Computed values

At the r2SCAN with spin-orbit coupling level, Cd2Ge2AsP3 [C2] shows a r2SCAN+SOC band gap of 0.93 eV. According to r2SCAN with spin-orbit coupling, NaAsF6 [Fm-3m] has a r2SCAN+SOC band gap of 6.51 eV. At the r2SCAN with spin-orbit coupling level, TeSe [P3121] shows a r2SCAN+SOC band gap of 0.52 eV. Experiment gives Se0.5Te0.5 (alloy, P3121) an optical gap of 0.75 eV (approximate, nominal composition, optical absorption).